DFT results

C1 S1 Si1 Zn1 (R3m)
functional: GGA-PBEsol
harmonic mean of the directional hole effective masses: 0.478 m_0
shear modulus (VRH average): 84.38 GPa
isotropic Young's modulus in the Voigt–Reuss–Hill (VRH) scheme: 210.1 GPa
elastic constant C11: 266.7 GPa
elastic constant C12: 66.90 GPa

CoNiSi2 (P4/mmm), (110) surface, 7.8 Å film
functional: SevenNet-0 (machine-learned potential)
surface energy σ: 0.40 J m-2

WMoSi4 (C2/m)
functional: GGA-PBE
density of states within about 0.4 eV of the Fermi energy: 0.132 states/eV per atom
shear modulus (VRH average): 184.9 GPa
isotropic Young's modulus in the Voigt–Reuss–Hill (VRH) scheme: 429.7 GPa
νH: 0.162
longitudinal wave velocity of the polycrystalline aggregate: 7.588 km/s
transverse elastic wave velocity in the polycrystal: 4.820 km/s

MgZrRuGa (F-43m)
functional: PET-OMAD-S (machine-learned potential)
lowest q = 0 optical phonon frequency ν_opt (minus sign if imaginary): 117.6 cm^-1

ordered MoS1.5Se0.5 (Pm), 2D sheet, 1-layer
functional: LDA
EA: 4.26 eV

BiSeI (Pnma), neutral I vacancy, 24-atom cell, from the pure elements
functional: PET-MAD-S 1.6+D3(BJ) (machine-learned potential)
formation energy E_f: 1.90 eV

Au2 Ga2 In1 (P63/mmc)
functional: GGA-PBE
density of states within about 0.2 eV of the Fermi energy: 0.367 states/eV per atom

Mg1 Ru1 Sn4 (I4/mcm), V_Ru^{0}, 24-atom simulation cell
functional: GGA-PBE
mean radial displacement of the defect's first coordination shell (positive outward): -0.018 Å
maximum change in position of a host atom: 0.047 Å

Ge2 Sb2 Se5 (Cm)
functional: LDA
atomic volume: 24.6 Å³ per atom

Au4 Cl3 N3 (C2)
functional: GGA-PBE
mean Cl–neighbor distance (2 nearest neighbors): 2.473 Å

anti-bixbyite Be3P2
functional: PET-OMAD-S (machine-learned potential)
formation energy from the elements: -0.25 eV atom⁻¹

TiSiGe (F222)
functional: optB88-vdW
density of states within about 0.2 eV of the Fermi energy: 0.361 states/eV per atom

Rh2S3, (0001) film, about 8 Å thick
functional: GGA-PBE
valence band maximum below the vacuum level: 5.11 eV

Al3 Ga2 In1 N6 (Cm), V_Al^{0} (site 2 of 3), supercell size: 36 atoms, reference: pure elements
functional: LDA
remark: doubtful: it includes the strain energy of another functional's geometry
formation energy E_f: 9.61 eV

ordered GaTe0.25Se0.25S0.5 (Cm)
functional: r2SCAN+D3(BJ)
formation energy from the elements: -0.64 eV atom⁻¹

As1 Bi2 Sb1 Se3 Te3, 2D sheet
functional: revPBE
remark: doubtful
harmonic mean of the directional hole effective masses: 0.598 m_0